LAK on r²SCAN geometries predicts that an O vacancy holding two H (charge +1; with a neutral H atom or a hole on O) in amorphous InGaZnO₄ (remark: not checked against measurements; a learned potential made the glass; such forms are almost never the stable ones; some sites aren't minima in HSE06; most sites ionize in HSE06) has a standard deviation σ of the entire electron paramagnetic resonance spectrum due to indium, gallium and hydrogen hyperfine splittings, mean of 5 sites of 17.7 mT, a SD of the complete ESR hyperfine pattern from In, Ga and H (minimum of 5 sites) of 15.5 mT, a maximum standard deviation of the full EPR spectrum due to In, Ga and H hyperfine coupling among 5 sites of 22.0 mT and a site-to-site variability (1σ) of the overall EPR envelope width, taken as a standard deviation, from In, Ga and H hyperfine structure (5 sites) of 2.9 mT.
transition-state theory on r²SCAN+rVV10 gives the reaction O-H* + MoCl5 → O-MoCl4* + HCl at a full inhibitor layer of dichlorodimethylsilane (bound by SiMe2Cl2 + H* → SiC2H6Cl* + HCl; 2.8 per nm²) on amorphous SiO₂ with 4.1×10¹⁴ OH/cm² (10 Pa gas pressure, 1.45 nm² cell) (remark: not checked against measurements; one patch of a glass that a learned potential made; the slab has a lower form; with estimated vibrations) an Arrhenius activation energy for reaction from the adsorbed state (400 °C) of 1.16 eV, a lg(A/s⁻¹) for the forward reaction of the adsorbed reactant, T = 400 °C of 10.8, a log10(k/s⁻¹) from the adsorbed state at 400 °C of 2.1, a log10 of the reverse rate constant in s⁻¹ at 400 °C of 7.2 and a log10 of the reactive sticking coefficient at 400 °C of -11.7.